Computed values

terbium manganese oxide (TbMn2O5) in Pbam by r²SCAN+U -> effective electron mass in the c direction 1.8 m₀, b-axis electron effective mass 24 m₀, conduction-band effective mass along a 27 m₀
calcium ruthenium oxide (CaRuO4) in I4_1/amd by DFT-r2SCAN -> effective mass of electrons in the (001) plane 11 m₀, effective electron mass in the c direction 6.4 m₀
C10H10Cl2N2 in P-1 by r²SCAN+rVV10 -> m_e* at 2° from a 2.2 m₀, m_e* (7° from [01−1]) 26 m₀
Ba3CrZr2O9 in C2/m by r²SCAN+U -> b-axis electron effective mass 0.72 m₀, m_e* (20° from [101]) 1.1 m₀
CoBO3 in R-3c by r²SCAN+U -> effective mass of electrons in the (001) plane 1.8 m₀, effective electron mass in the c direction 1.8 m₀
BaNbF6 in P-1 by DFT-r2SCAN -> m_e* at 3° from a 6.1 m₀, m_e* (11° from [011]) 49 m₀
LiSnVCl6 in P-31c by r²SCAN+U -> effective mass of electrons in the (001) plane 22 m₀
Y2Mn3Sb3O14 in C2/m by r²SCAN+U -> electron effective mass m* parallel to the reciprocal axis a* 1.9 m₀, b-axis electron effective mass 2.9 m₀, effective electron mass in the c direction 35 m₀
cesium lead vanadium sulfide (CsPbVS4) in P2_1/m by r²SCAN+rVV10 -> conduction-band effective mass along a 2.2 m₀, b-axis electron effective mass 2.8 m₀
potassium yttrium plutonium oxide (K4YPu3O12) in I4/mmm by DFT-r2SCAN -> effective mass of electrons in the (001) plane 4.2 m₀, effective electron mass in the c direction 37 m₀
Na2MgZrSe4 in P2/m by DFT-r2SCAN -> b-axis electron effective mass 0.25 m₀, m_e* along [101] 0.95 m₀, m_e* (3° from [10−1]) 11 m₀
KHgAsO4 in I-4 by DFT-r2SCAN -> effective mass of electrons in the (001) plane 0.57 m₀, effective electron mass in the c direction 0.54 m₀
zinc sulfide in P3m1 by DFT-r2SCAN -> effective mass of electrons in the (001) plane 0.21 m₀, effective electron mass in the c direction 0.20 m₀ [measured: ZnS (wurtzite, P63mc): electron mass = 0.28 m_e (in the basal plane), electron mass = 0.28 m_e (along c)]
tin diselenide in Ibam by r²SCAN+rVV10 -> effective electron mass in the c direction 0.48 m₀, b-axis electron effective mass 0.53 m₀, conduction-band effective mass along a 0.62 m₀ [measured: SnSe2 (P-3m1): electron mass = 0.4 m_e (single crystal, effective mass, n-type, uncertainty 0.2); SnSe2 (trigonal, P-3m1): electron mass = 2.9 m_e (density-of-states)]
CsK2SbS4 in I-42m by r²SCAN+rVV10 -> effective mass of electrons in the (001) plane 1.4 m₀, effective electron mass in the c direction 1.1 m₀
dolomite calcium magnesium carbonate by DFT-r2SCAN -> effective mass of electrons in the (001) plane 1.7 m₀, effective electron mass in the c direction 3.2 m₀
silver palladium fluoride (Ag5PdF8) in I-4 by DFT-r2SCAN -> effective electron mass in the c direction 6.6 m₀
calcium yttrium vanadium oxide (Ca2YVO6) in P2_1/c by DFT-r2SCAN -> b-axis electron effective mass 1.2 m₀, m_e* at 16° from a 1.5 m₀, electron effective mass m_e* at 16° from the (001) normal 1.8 m₀
cesium sodium magnesium phosphide (CsNaMg2P2) in P4mm by r²SCAN+rVV10 -> effective mass of electrons in the (001) plane 0.24 m₀, effective electron mass in the c direction 0.31 m₀
sodium bismuth indium chloride (Na2BiInCl6) in R3 by r²SCAN+rVV10 -> effective mass of electrons in the (001) plane 2.5 m₀, effective electron mass in the c direction 2.9 m₀
K3TmSb2O6 in P-3m1 by DFT-r2SCAN -> effective mass of electrons in the (001) plane 0.68 m₀, effective electron mass in the c direction 1.0 m₀
γ-antimony trioxide by DFT-r2SCAN -> conduction-band effective mass along a 0.37 m₀, effective electron mass in the c direction 0.93 m₀, b-axis electron effective mass 1.8 m₀
potassium samarium yttrium selenide (K3Sm2YSe6) in C2/m by r²SCAN+rVV10 -> b-axis electron effective mass 0.47 m₀, conduction-band effective mass along a 0.47 m₀, effective mass of electrons along the ab-plane normal 0.73 m₀
Bi2TeI in R-3m by r²SCAN+rVV10 -> effective mass of electrons in the (001) plane 0.083 m₀, effective electron mass in the c direction 0.44 m₀
tantalum niobium ruthenium antimonide (TaNbRu2Sb2) in Pm by DFT-r2SCAN -> effective mass of electrons along the ab-plane normal 0.31 m₀, b-axis electron effective mass 0.36 m₀, conduction-band effective mass along a 0.37 m₀
CoGaTeO6 in C2/c by r²SCAN+U -> conduction-band effective mass along a 5.1 m₀, b-axis electron effective mass 6.1 m₀
yttrium scandium sulfide (Y3ScS6) in R-3 by DFT-r2SCAN -> effective mass of electrons in the (001) plane 2.9 m₀, effective electron mass in the c direction 1.6 m₀
C15H13KN2OS2 in P-1 by r²SCAN+rVV10 -> m_e* (11° from [1−10]) 2.2 m₀, m_e* at 13° from a 8.0 m₀
bismuth protactinium oxide (BiPaO4) in I4_1/amd by DFT-r2SCAN -> effective mass of electrons in the (001) plane 3.9 m₀, effective electron mass in the c direction 4.7 m₀
SrPtH2Cl8 in P-1 by r²SCAN+rVV10 -> m_e* (2° from [10−1]) 0.87 m₀, m_e* (18° from [111]) 6.4 m₀, m_e* (16° from [1−10]) 17 m₀
calcium gallium phosphide (CaGa2P2) in R-3m by DFT-r2SCAN -> effective mass of electrons in the (001) plane 0.26 m₀, effective electron mass in the c direction 1.3 m₀
AgInGa2Br8 in P-3 by r²SCAN+rVV10 -> effective mass of electrons in the (001) plane 0.42 m₀, effective electron mass in the c direction 0.45 m₀